Calculated properties

According to r2SCAN ΔSCF on r2SCAN+rVV10 geometries, a surface Zn atom (bonded to 3 O, and to Cl of the adsorbate; 1.7 Å below the adsorbate-free surface's top heavy atom) beside intact adsorbed Si2Cl6 on clean amorphous InGaZnO4 surface (surface coverage 0.86 nm⁻²) (remark: its lab check passed, but had no case like this; one small patch, and a learned potential made the glass; its calibration, in a metal, may not carry over; at best metastable, as a reacted form is lower) has a Zn 2p3/2 binding energy (referenced to the vacuum level of the adsorbate-free surface, calibrated to one measured line) of 1027.63 eV.